Computed values

According to finite-field PBEsol, those unreacted O-H bonds that were held in place (15 per cell) around the step O-H* + HfBr4 → O-HfBr3* + HBr on hydroxylated (0001) surface of α-Al$_2$O$_3$ at a bridging OH coverage of 15.3 nm⁻² (1.4 nm² supercell) (remark: not checked against measurements; each bond is taken as a local mode) has a total infrared stretching intensity before the reaction step, polarised perpendicular to the surface of 89 km/mol.